Sc6Ir2In in Immm
functional: r²SCAN
mean Bader charge (Sc): 1.28 e
mean Bader charge (Ir): -2.75 e
mean Bader charge (In): -2.20 e

Gd2CCl in R-3m
functional: r²SCAN
mean Bader charge (Gd): 1.54 e
mean Bader charge (C): -2.20 e
mean Bader charge (Cl): -0.89 e

KBe2CrF8 in R-3
functional: r²SCAN+U
mean Bader charge (K): 0.92 e
mean Bader charge (Be): 1.78 e
mean Bader charge (Cr): 2.11 e
mean Bader charge (F): -0.82 e

LaRh2GeBi in P4/nmm
functional: r²SCAN
mean Bader charge (La): 1.56 e
mean Bader charge (Rh): -0.75 e
mean Bader charge (Ge): -0.03 e
mean Bader charge (Bi): -0.04 e

AgMnTe3 in R-3
functional: r²SCAN+rVV10
mean Bader charge (Ag): 0.19 e
mean Bader charge (Mn): 0.82 e
mean Bader charge (Te): -0.34 e

alpha-VO(TeO3)
functional: r²SCAN+U
mean Bader charge (V): 2.19 e
mean Bader charge (Te): 2.47 e
mean Bader charge (O): -1.17 e

V3OF5 in C2/m
functional: r²SCAN+U
mean Bader charge (V): 1.75 e
mean Bader charge (O): -1.24 e
mean Bader charge (F): -0.80 e

Ba6TeS5 in C2/m
functional: r²SCAN+rVV10
mean Bader charge (Ba): 1.45 e
mean Bader charge (Te): -1.37 e
mean Bader charge (S): -1.47 e

AcSbS3 in P21/m
functional: r²SCAN+rVV10
mean Bader charge (Ac): 2.13 e
mean Bader charge (Sb): 1.13 e
mean Bader charge (S): -1.09 e

Sc2Cu3Zn in P63/mmc
functional: r²SCAN
mean Bader charge (Sc): 1.49 e
mean Bader charge (Cu): -0.78 e
mean Bader charge (Zn): -0.64 e

LaCu2Au10 in Fmmm
functional: r²SCAN
mean Bader charge (La): 1.81 e
mean Bader charge (Cu): 0.33 e
mean Bader charge (Au): -0.25 e

Ti4IrBi2 in I4/mcm
functional: r²SCAN
mean Bader charge (Ti): 1.19 e
mean Bader charge (Ir): -2.22 e
mean Bader charge (Bi): -1.27 e

Ni2ZrSb in P63/mmc
functional: r²SCAN
mean Bader charge (Ni): -0.65 e
mean Bader charge (Zr): 1.63 e
mean Bader charge (Sb): -0.33 e

La3Ti2O7 in Fmmm
functional: r²SCAN+U
mean Bader charge (La): 1.97 e
mean Bader charge (Ti): 1.99 e
mean Bader charge (O): -1.41 e

TiMo5Si2 in P-4m2
functional: r²SCAN
mean Bader charge (Ti): 1.25 e
mean Bader charge (Mo): 0.06 e
mean Bader charge (Si): -0.78 e

Y6O5F8 in P21212
functional: r²SCAN
mean Bader charge (Y): 2.31 e
mean Bader charge (O): -1.43 e
mean Bader charge (F): -0.84 e

In2Ga7 in P-31m
functional: r²SCAN
mean Bader charge (In): 0.19 e
mean Bader charge (Ga): -0.06 e

CaPd3Sn2 in P6/mmm
functional: r²SCAN
mean Bader charge (Ca): 1.48 e
mean Bader charge (Pd): -0.68 e
mean Bader charge (Sn): 0.28 e

(VO)3(AsO4)2·2H2O in P-1
functional: r²SCAN+U
mean Bader charge (V): 2.23 e
mean Bader charge (H): 0.64 e
mean Bader charge (As): 2.87 e
mean Bader charge (O): -1.15 e

CoPd2O6 in P-31m
functional: r²SCAN+U+rVV10
mean Bader charge (Co): 1.65 e
mean Bader charge (Pd): 1.50 e
mean Bader charge (O): -0.78 e

α-quartz beryllium fluoride
functional: r²SCAN
mean Bader charge (Be): 1.79 e
mean Bader charge (F): -0.90 e

Ca2PdAu in P21/m
functional: r²SCAN
mean Bader charge (Ca): 1.38 e
mean Bader charge (Pd): -1.36 e
mean Bader charge (Au): -1.39 e

ThCrB4 in Pbam
functional: r²SCAN
mean Bader charge (Th): 1.88 e
mean Bader charge (Cr): 0.83 e
mean Bader charge (B): -0.68 e

Lu6FeSb2 in P-62m
functional: r²SCAN
mean Bader charge (Lu): 1.16 e
mean Bader charge (Fe): -2.79 e
mean Bader charge (Sb): -2.07 e

TiRhCuGa in F-43m
functional: r²SCAN
mean Bader charge (Ti): 1.45 e
mean Bader charge (Rh): -1.28 e
mean Bader charge (Cu): -0.32 e
mean Bader charge (Ga): 0.15 e

Y2Co3ZnGe4 in P-4m2
functional: r²SCAN
mean Bader charge (Y): 1.73 e
mean Bader charge (Co): -0.46 e
mean Bader charge (Zn): 0.04 e
mean Bader charge (Ge): -0.53 e

BaAu6Ge3 in R3
functional: r²SCAN
mean Bader charge (Ba): 1.39 e
mean Bader charge (Au): -0.46 e
mean Bader charge (Ge): 0.46 e

Ca2CoAl4Ge2 in I4/mmm
functional: r²SCAN
mean Bader charge (Ca): 1.32 e
mean Bader charge (Co): -4.13 e
mean Bader charge (Al): 1.53 e
mean Bader charge (Ge): -2.33 e

Hg4Br in C2/m
functional: r²SCAN+rVV10
mean Bader charge (Hg): 0.13 e
mean Bader charge (Br): -0.53 e

Na3(CO3)2 in Pnnm
functional: r²SCAN
mean Bader charge (Na): 0.90 e
mean Bader charge (C): 2.39 e
mean Bader charge (O): -1.24 e

La4Rh3 in R-3m
functional: r²SCAN
mean Bader charge (La): 1.24 e
mean Bader charge (Rh): -1.65 e

Sc2CuZn5 in Cmcm
functional: r²SCAN
mean Bader charge (Sc): 1.57 e
mean Bader charge (Cu): -0.96 e
mean Bader charge (Zn): -0.44 e